bare Ru(0001), reaction Ta(NMe2)5 → C10H29N5Ta* + H* (by C-H scission; Ta(NMe2)5 = pentakis(dimethylamido)tantalum) at a full inhibitor layer of bis(dimethylamino)dimethylsilane (bound by SiMe2(NMe2)2 → SiC6H17N2* + ½ H2; 1.9 per nm²), 1.57 nm² cell
functional: rev-vdW-DF2//r2SCAN+rVV10
remark: not checked against measurements; an unconfirmed saddle; the inhibitors move aside, over an unknown barrier
apparent barrier (transition state vs. separated reactants): 1.26 eV
transition-state energy relative to the adsorbed state: 1.87 eV
transition-state destabilization by the inhibitor (positive if raised), inhibited minus uninhibited surface at their respective best sites: 2.72 eV